First-principles data

amorphous SiO2 with 4.1 OH per nm², band of the symmetric C-H stretch of CH2 bonded to C and N (one mode per cell) at the reacting site after the step (O)2Hf(NEtMe)2* + H2O → (O)2Hf(NEtMe)(OH)* + HNEtMe (earlier: Hf(NEtMe)4 binds at O-H and loses NEtMe as HNEtMe, then the grafted group loses NEtMe as HNEtMe to another O-H), 1.5 nm² cell by rev-vdW-DF2 (remark: one small patch, and a learned potential made the glass; the product may have lower forms) => d_avg of the bonds involved in the stretching mode 1.108 angstrom